{"compound": "α-Al2O3", "space_group": "R-3c", "system": "Cl on O's site next to a vacancy of Al, charge +1, spin 1/2, about C1 symmetry, nucleus: Al with 5 O at 1.77 to 2.05 Å and 1 Cl at 2.57 Å, 4.8 Å from the atom with the most spin", "method": "HSE06", "remark": "the ground state is unsure; the isotropic part lacks core polarization", "isotropic component of the aluminum-27 hyperfine interaction [MHz]": -5.15, "²⁷Al dipolar hyperfine coupling b (A_∥ = a_iso + 2b) [MHz]": 0.71}